First-principles data

tetragonal perovskite barium metatitanate, +1% [100] uniaxial strain by DFT (PBEsol) -> total energy per atom referenced to zero strain 0.892 meV atom⁻¹, tension-positive uniaxial stress 2.271 GPa
tetragonal Ca2 O8 Te1 W1 [I-4], (100) in-plane biaxial strain of -1% by DFT (r2SCAN) -> total energy per atom referenced to zero strain 1.484 meV atom⁻¹, ⟨σ<sub>∥</sub>⟩ (tension positive) -1.408 GPa
ordered W<sub>0.5</sub>Mo<sub>0.5</sub>S<sub>2</sub>, sheet, in-plane uniaxial ε = +3%, ⊥ shortest lattice translation, other dimensions kept constant by GFN1-xTB (tight binding) -> total energy per atom referenced to zero strain 7.869 meV atom⁻¹, uniaxial stress as force per unit width (positive for tension) 2.675 N/m
In4Te2SeS [P3m1], -1.5% biaxial strain in the (0001) plane by PET-MAD-S 1.6+D3(BJ) (machine-learned potential) -> total energy per atom referenced to zero strain 3.444 meV atom⁻¹, ⟨σ<sub>∥</sub>⟩ (tension positive) -1.193 GPa
NaLi5P2 [P3m1], +1% biaxial strain in the (0001) plane by PET-OMAD-S (machine-learned potential) -> total energy per atom referenced to zero strain 0.890 meV atom⁻¹, ⟨σ<sub>∥</sub>⟩ (tension positive) 0.900 GPa
trigonal Ag1 Co1 Ni1 [P3m1], -1.5% [0001] uniaxial strain by MACE-MPA-0 (machine-learned potential) -> total energy per atom referenced to zero strain 2.036 meV atom⁻¹, tension-positive uniaxial stress -3.269 GPa
orthorhombic O8 Ta1 V3 [Amm2], -0.5% [010] uniaxial strain by MACE-MPA-0 (machine-learned potential) -> total energy per atom referenced to zero strain 0.121 meV atom⁻¹, tension-positive uniaxial stress -0.583 GPa
orthorhombic Ag3 Au1 Cu2 Sn2 [Amm2], (001) in-plane biaxial strain of -2.25% by PET-OMat-S (machine-learned potential) -> total energy per atom referenced to zero strain 4.565 meV atom⁻¹, ⟨σ<sub>∥</sub>⟩ (tension positive) -1.643 GPa
hexagonal ordered Mg<sub>0.5</sub>Zn<sub>0.5</sub>Se [P6<sub>3</sub>mc], (0001) in-plane biaxial strain of +3.6% by DFT (r2SCAN) -> total energy per atom referenced to zero strain 18.73 meV atom⁻¹, ⟨σ<sub>∥</sub>⟩ (tension positive) 3.364 GPa
TaWS4 [Cm], +3.6% uniaxial strain along [100] by PBE+D3(BJ) -> total energy per atom referenced to zero strain 3.289 meV atom⁻¹, tension-positive uniaxial stress 1.639 GPa
triclinic Li<sub>2</sub>W<sub>2</sub>O<sub>7</sub> (lithium ditungstate) [P-1], (001) in-plane biaxial strain of +2% by DFT (r2SCAN) -> total energy per atom referenced to zero strain 3.510 meV atom⁻¹, ⟨σ<sub>∥</sub>⟩ (tension positive) 2.440 GPa
monoclinic ordered SnS<sub>1.75</sub>Se<sub>0.25</sub> [Pm], -1.5% [100] uniaxial strain by SevenNet-l3i5+D3(BJ) (machine-learned potential) -> total energy per atom referenced to zero strain 1.554 meV atom⁻¹, tension-positive uniaxial stress -1.430 GPa
trigonal Co2 Fe3 Pt1 [P-3m1], under +2.25% shear between [11-20] and [0001] by EAM (force field) -> total energy per atom referenced to zero strain 1.254 meV atom⁻¹, shear stress 1.553 GPa
HfTiSn3S5Se5 [P3m1], -2.25% biaxial strain in the (0001) plane by PBE0 (remark: doubtful: it includes the strain energy of another functional's geometry) -> total energy per atom referenced to zero strain 19.40 meV atom⁻¹
AuCuSn2 [P3m1], -3.6% biaxial strain in the (0001) plane by DFT (PBEsol) (remark: doubtful) -> total energy per atom referenced to zero strain 30.36 meV atom⁻¹
monoclinic B1 In1 N2 [Cm], +3% [010] uniaxial strain by DFT (LDA) -> total energy per atom referenced to zero strain 14.62 meV atom⁻¹, tension-positive uniaxial stress 13.82 GPa